[PBE+D3(BJ)] Ta2Mo2S5Te3 in Cm: lattice constant a = 26.36 Å, lattice constant b = 3.263 Å, lattice constant c = 5.802 Å, β of the conventional cell = 102.2 °
[DFT-PBEsol] Zn4Se3S in P-43m: lattice constant a = 5.568 Å, density = 5.103 g/cm³, mean distance to the nearest neighbour = 2.379 Å, mean distance from Se to its 4 nearest neighbours = 2.434 Å
[PBE0] Li2ZnCl4 in I41/amd, S substituting for Cl, 1 in 16: computed gap between filled and empty levels = 0.000 eV
[DFT-PBE] MoVS₄ in P3̄m1, Br atom occupying a S lattice site (Br_S) (site 4 of 4), with 12.5% bromine: density of states within about 0.4 eV of the Fermi level = 0.450 states/eV per atom, spin polarisation near the Fermi level = -12.23 %, net spin moment of the cell = 1.368 μB, largest spin moment on one atom = 0.706 μB
[DFT-PBE] CaBr2, sheet: electron affinity = 2.58 eV
[DFT (LDA)] AuCuSn₂ in Pnnm, (0 1 0)-oriented surface, 7.2 Å thick: work function = 4.54 eV
[DFT-PBEsol] MoRu in Pm3̄m, (1 1 0)-oriented surface, 6.6 Å thick: density of states within about 0.2 eV of the Fermi level = 1.569 states/eV per atom, spin polarisation near the Fermi level = 11.37 %, largest spin moment on one atom = 0.226 μB
[MACE-MPA-0 (machine-learned potential)] Ta₂NbN₃ in Imm2: lowest optical phonon at the zone centre (negative if imaginary) = 15.19 cm⁻¹
[WC] CaAg in Cmcm: density of states within about 0.2 eV of the Fermi level = 0.589 states/eV per atom, mean Fermi velocity = 5.451 10⁵ m/s
[GFN1-xTB (tight binding)] Si₈Ge₇C in Pm: density of states within about 0.4 eV of the Fermi level = 0.165 states/eV per atom, energy of mixing from SiGe and SiC in the Pm structure = 53.73 meV/atom
[DFT-PBE] ZrVSi in P4/nmm: density of states within about 0.2 eV of the Fermi level = 0.499 states/eV per atom
[SevenNet-l3i5 (machine-learned potential)] wilkmanite (Ni3Se4) in C2/m, (001) surface, 5.3 Å film: surface energy = 0.63 J/m2